Simulation summary

* SrInP (P4/nmm, no. 129): PET-MAD-S 1.6 (machine-learned potential) mean atomic volume 29.2 Å3/atom
* YAu8Al4 (C2/m, no. 12), neutral carbon interstitial, 26-atom simulation cell: PBEsol DOS near E_F (about ±0.4 eV) 0.315 states/eV per atom
* LaPtAs (P6_3/mmc, no. 194), substitutional zinc on the arsenic site, 1 in every 12 substituted: HSE06 DOS near E_F (about ±0.4 eV) 0.236 states/eV per atom
* Fe7Ni (R-3m, no. 166), neutral iron monovacancy (site 2 of 4), 32-atom simulation cell: PBEsol+DMFT maximum long-time d-shell magnetic moment in the paramagnetic phase 2.341 μ_B, maximum instantaneous local moment of a d shell 2.652 μ_B
* La2ZrPd9 (P4/mmm, no. 123), neutral lanthanum monovacancy, 24-atom simulation cell: PBEsol DOS near E_F (about ±0.4 eV) 0.565 states/eV per atom
* CoAu2CuSn4 (P2/m, no. 10), substitutional cadmium on the copper site, 1 in every 4 substituted: SevenNet-l3i5 (machine-learned potential) substitutional energy 0.42 eV
* CsSnSbBr6 (P312): HSE06 computed bandgap 3.20 eV
* ordered Si0.5Ge0.25Sn0.25 (P2/m, no. 10), substitutional indium on the silicon site (next to 1 Ge and 3 Si), 1 in every 16 substituted: r2SCAN substitutional energy -0.25 eV